gaseous SiF2(OH), name: difluoro(hydroxo)silicon
functional: G0W0@ωB97X-D3(BJ)//ωB97X-D3(BJ)
remark: not checked against measurements
binding energy of occupied level 7 (counted from the highest, with levels of like energy grouped): 16.7 eV
binding energy of occupied level 8 (counted from the highest, with levels of like energy grouped): 17.1 eV
binding energy of occupied level 9 (counted from the highest, with levels of like energy grouped): 17.8 eV
binding energy of occupied level 10 (counted from the highest, with levels of like energy grouped): 18.6 eV
binding energy of occupied level 11 (counted from the highest, with levels of like energy grouped): 20.4 eV
binding energy of occupied level 12 (counted from the highest, with levels of like energy grouped): 32.5 eV

otherwise H-terminated Si(001)-2×1, band of the symmetric Ge-H stretch of GeH3 bonded to Ge (one mode per cell) at the reacting site after the step Ge2H6(g) → Ge2H5* + H* (at the two atoms of one dimer (bare Ge and bare Ge)), computational cell 2.4 nm² in area
functional: r²SCAN+rVV10
remark: not checked against measurements; the product may have lower forms
infrared intensity (per cell, field normal to the surface): 0.2 km/mol

initially bare Au(100), after adsorbing 11.9 F per nm², reaction F(g) → F(surface), 1.34 nm² cell
functional: r²SCAN+rVV10
remark: this method missed its lab check; a rebuilt layer, which a real surface needn't reach
mean reaction energy (from zero up to this coverage): -2.78 eV

Ru2Al3 (I4/mmm), W on Al's site, the lowest of the inequivalent sites
functional: r2SCAN
Bader charge of W: 0.81 e
magnetic moment of W: 0 μB
relaxation volume: 3.0 Å³
shortest W-Ru distance: 2.64 Å
shortest W-Al distance: 2.84 Å

H atom transfer from adsorbed CH₂C(O)CHCCH to the Al-terminated NiAl(100) surface, leaving CH₂C(O)CHCC*
functional: optB88-vdW//rev-vdW-DF2
remark: not checked against measurements
reaction energy (each species adsorbed separately): 0.32 eV

adsorbate-free AlN(10-10), ordered monolayer of the alcohol C4H10O (R-OH → RO* + H*, R = butyl, H* on a surface anion), 3.24 molecules/nm², 1 per cell
functional: r²SCAN+rVV10 on rev-vdW-DF2 geometries
remark: not checked against measurements
reaction energy per molecule (from the uncoated surface and the gas, negative if favourable): -3.81 eV

adsorbate-free Ag(111), C atom (in C2H5; bonded to 2 H and C, and to Ag of the surface) of the adsorbed product of the step ZnEt2 → ZnEt* + Et*, areal coverage of 0.87 per square nanometer
functional: RPBE ΔSCF on r²SCAN+rVV10 geometries
remark: not checked against measurements; the product may have lower forms
core-level C 1s binding-energy shift (relative to C bonded to 3 H and C in gaseous ZnEt2, after adding the adsorbate-free surface's work function): -3.28 eV

gaseous ZnEt(OSiH3), name: ethyl(siloxo)zinc
functional: binary-encounter-Bethe (BEB) theory on G0W0 levels//ωB97X-D3(BJ)
remark: not checked against measurements
electron-impact ionization rate coefficient (Maxwellian electrons, kT = 2 eV): 2.7e-16 m³/s
electron-impact ionization rate coefficient (Maxwellian electrons, kT = 3 eV): 2.5e-15 m³/s
electron-impact ionization rate coefficient (Maxwellian electrons, kT = 5 eV): 1.8e-14 m³/s
electron-impact ionization rate coefficient (Maxwellian electrons, kT = 10 eV): 9.5e-14 m³/s

polar orthorhombic (Pca21) ZrO₂ with Be on 3.12% of the cation sites and compensating vacancies on 1.56% of the O sites, on a (111) polar-phase template at -2% epitaxial strain, in its own energetically favored orientation, one Zr₃₁BeO₆₃ quasirandom configuration
functional: PBEsol
remark: not checked against measurements
energy relative to the polar Pca21 film: 0.0 meV per formula unit

β-Ga2O3 (C2/m), interstitial Ni, charge +2, 2 unpaired electrons, no free-carrier scattering, averaged over directions
functional: PBEsol (partly with r²SCAN force constants) + T-matrix and Boltzmann transport
remark: the same calculation in r2SCAN missed its lab check on dopants that give free carriers; the defect's scattering is probably a little low; leaves out scattering by the defect's spin or reorientation
threshold defect concentration (lowering the lattice thermal conductivity at 300 K by 10%): 2.8e+19 cm⁻³
threshold defect concentration (lowering the lattice thermal conductivity at 300 K by 50%): 5e+20 cm⁻³

a regular Si-Si bond near the interface of SiO2 on Si0.5Ge0.5(001) strained to Si, 1.6 Å into the Si0.5Ge0.5 from interface 1, total charge 0, reaction: Si-Si + HCl → Si-Cl + H-Si
functional: RPBE
remark: one path at one site in one model; not checked against measurements
energy of the initial state relative to the neutral site alone and HCl in the gas: 1.29 eV
energy of the final state relative to the neutral site alone and HCl in the gas: 1.94 eV

reaction Al(dmap)I* → AlI* + dmap* on Al/Cu-terminated θ-CuAl2(101), dmap: 1-dimethylamino-2-propoxide
functional: RPBE//rev-vdW-DF2
remark: this method puts whole depositions too far uphill
reaction energy (each species adsorbed separately): 0.52 eV

solid CB4F6O (SMILES [O+]#C[B-](B(F)F)(B(F)F)B(F)F), molecular crystal, space group P21/c, Z = 8 in the primitive cell
functional: rev-vdW-DF2
remark: this method missed its lab check on differences between like compounds; melting and decomposition are ignored; this functional's sublimation energies depend on the pseudopotentials
log10 of the vapor pressure in Pa (-75 °C): -1.5
log10 of the vapor pressure in Pa (-25 °C): 2.1
log10 of the vapor pressure in Pa (25 °C): 4.4
sublimation temperature at a vapor pressure of 1 Torr: 249 K

HZO (Pc), complex formed by substitutional yttrium on the zirconium site and substitutional nitrogen on the oxygen site (Y_Zr–N_O), polar orthorhombic phase, Hf and Zr in alternate (001) planes, charge +3, spin 1/2, on the O site with 1 Hf and 2 Zr at a mean 2.11 Å, about C1 symmetry, nucleus: O with 1 N at 1.33 Å, 2 Hf at 2.24 to 2.25 Å and 1 Zr at 2.69 Å, 1.33 Å from the atom with the most spin
functional: HSE06
principal ¹⁷O hyperfine value (smallest in size): 15.0 MHz
principal ¹⁷O hyperfine value (middle in size): 17.2 MHz
principal ¹⁷O hyperfine value (largest in size): -102 MHz
core-polarization part of the isotropic ¹⁷O hyperfine coupling: 31.2 MHz

amorphous MgAl2O4, one H2 molecule
functional: rev-vdW-DF2 on r²SCAN+rVV10 geometries
remark: not checked against measurements; a learned potential made the glass
solution energy at the lowest site (from the free gas, negative if bound, median over 5 cells): 0.18 eV

hydroxylated bixbyite Y₂O₃(111) with 3.1×10¹⁴ cm⁻² bridging OH groups, reaction O-H* + O-Y(C5H5)2* → (O)2Y(C5H5)* + CpH (later ligand exchange; following O-H* + YCp3 → O-Y(C5H5)2* + CpH; the grafted Y is bonded to one O and one OH of the surface), slab model with a 1.94 nm² lateral cell
functional: r²SCAN+rVV10
remark: not checked against measurements; includes a rearrangement after desorption
desorption energy of the gaseous product: -0.08 eV

the aqueous cleavage of the Al-O bond of AlF2(H2O)-OAl(OH)2(H2O) (a cluster model of Al2O3) by H3PO4, 3 further explicit waters, etchant at 1 mol/L, a path on which the metal first binds the new group
functional: r²SCAN-D4/SMD//B3LYP-D4
remark: this method missed its lab check; the metal has fewer neighbors than in many solids, so may react far more easily than its film; the metal may hold too few waters; ωB97M-V's barriers on metals are below measured ones; forms with a further bridge, which can be much lower, were left out
Gibbs energy barrier at 25 °C (largest rise from the reactants or any minimum reached first): 38.5 kJ/mol
log10 of the Eyring rate per bond in s⁻¹ (25 °C, 1 mol/L of etchant): 6.1

Ge(110):H with one H on every top-layer Ge atom, after uptake of 1.5 HCl per nm², periodic surface cell, 1.36 nm² in area
functional: r²SCAN+rVV10
remark: a rebuilt layer, which a real surface needn't reach
mean Bader charge (added Cl bonded to 1 Ge): -0.58 e
mean Cl-Ge bond length (added Cl bonded to 1 Ge): 2.209 Å

monoclinic HfO2 (P21/c), Mg on Hf's site next to W on Hf's site, charge -1, spin 1/2, about C1 symmetry
functional: DD-PBE0 on HSE06 geometries
net spin on all the Hf atoms: 0.03 electrons
net spin on all the Mg atoms: 0.00 electrons
net spin on all the O atoms: 0.21 electrons
net spin on all the W atoms: 0.75 electrons

gas-phase dissociative electron attachment e⁻ + Ta(NEt)Cl3 → Ta(NEt)Cl2 + Cl⁻
functional: CCSD(T)//ωB97X-D3(BJ)
remark: not checked against measurements
thermochemical threshold energy at 0 K: 1.35 eV

F on O's site in amorphous InGaZnO4, at an O site originally bonded to Ga at 1.83 Å, In at 2.11 Å, In at 2.18 Å, In at 2.27 Å
functional: HISS
remark: a learned potential made the glass; not checked against measurements; one site in one model
Fermi level, counted upwards from the conduction band minimum, at which the ion takes two electrons and parts into a neutral O vacancy and a distant ion (charge +1): 0.11 eV

(101) surface of α-cristobalite SiO₂ with 4.9 Q³ silanols/nm², band of the Si-O stretch of OH bonded to Hf and Si (mixed with the motion of the slab's own bonds; bend of OH bonded to Si; 2 modes per cell) at the reacting site after the step O-HfCl3* + N2H4 → O-HfCl2(NHNH2)* + HCl (earlier: HfCl4 binds at O-H and loses Cl as HCl), computational cell 1.6 nm² in area
functional: rev-vdW-DF2
remark: not checked against measurements; the product may have lower forms; less sure, as it couples to atoms that were held
infrared intensity (per cell, field normal to the surface): 55 km/mol

water-solvated [Pb(C₂H₃O₂)₂(H₂O)] complex, roughly square pyramidal, singlet, ligand bound by 4 carboxyl O; ligand, in any protonation state: acetate
functional: B3LYP-D4/C-PCM with no outer waters
O-H bond length of the most positive H: 0.971 Å
zero-point energy: 322.0 kJ/mol
coordination number of Pb: 5

elementary step Ir(CH₂CCH₂)(CO)₃* → Ir(CO)₃* + CH₂CCH₂* over Ir(111) in the presence of 6.2 preadsorbed CH₃C species per nm², slab area 1.61 × 10⁻¹⁴ cm² per cell
functional: rev-vdW-DF2
remark: this method missed its lab check on clean surfaces' barriers
reverse activation barrier from the separately adsorbed products: 0.99 eV